harmonic transition-state theory on optB88-vdW//rev-vdW-DF2 gives the reaction CO2* → CO* + O* on Rh(111) precovered with 6.0 O per nm² (1.01 nm² cell) (remark: the same calculation in rev-vdW-DF2 missed its lab check on clean surfaces' barriers; the barrier may be too high, as the path starts above the reactants' lowest state) a lg(k_fwd/s⁻¹) at 200 °C of -3.0, a lg(k_fwd/s⁻¹) at 300 °C of -0.5, a lg(k_fwd/s⁻¹) at 400 °C of 1.2, a log10(k_rev/s⁻¹) at 300 °C, per site at unit coverages of 0.6 and a log10 of the probability of reaction per impinging gas molecule at 300 °C, provided the layer does not block it of -12.0.
harmonic transition-state theory on RPBE//rev-vdW-DF2 predicts that the reaction Ru(Me-amd)2(CO)2* → Ru(Me-amd)(CO)2* + Me-amd* on Ru(0001) (Me-amd: N,N'-dimethylacetamidinate) (remark: DFT didn't follow the whole path) has a lg(k_fwd/s⁻¹) at 200 °C of 12.6, a lg(k_fwd/s⁻¹) at 300 °C of 12.8, a lg(k_fwd/s⁻¹) at 400 °C of 12.8, a log10(k_rev/s⁻¹) at 300 °C, per site at unit coverages of 0.9 and a log10 of the reaction probability per incident gas molecule at 300 °C of -9.5.